DFT results

compound, method, result
gaseous W(OH)Cl4, ωB97X-D3(BJ), dipole moment 1.82 D
gaseous SiH3(SiCl3), PBE0-D3(BJ), dipole moment 1.59 D; HOMO energy -8.59 eV; calculated HOMO-LUMO gap 7.97 eV; zero-point energy 80.2 kJ/mol; standard entropy at 298 K 373 J/(mol K); harmonic wavenumber of the strongest infrared band 594 cm-1